DFT results

formula & symmetry & theory & ΔH$_{f}$ [eV per atom] \\
\hline
Cs2TeBr4I2 & I4/mmm & r²SCAN & -1.28 \\
AlKCs₂Cl₆ & Fm3̄m, cubic & LDA & -2.08 \\
tetragonal ZrPdAg & I4mm, no. 107 & r2SCAN+SOC & -0.48 \\
orthorhombic CuAu$_{5}$ & Cmmm, no. 65 & HSE & -0.03 \\